the 180° domain wall on (010) in polar orthorhombic (Pca21) ZrO2, with the tetragonal pattern reversed and the polar layers shifted by half a cell, at -3% biaxial strain across the polar axis by r2SCAN+rVV10 (remark: not checked against measurements; the cell's two walls differ) → wall energy 230.7 mJ/m², barrier for the whole wall to move one step (with oxygen staying in its cation tetrahedron) 200.2 mJ/m², field that removes the barrier for the whole wall to move at 0 K (with oxygen staying in its cation tetrahedron) 4.4 MV/cm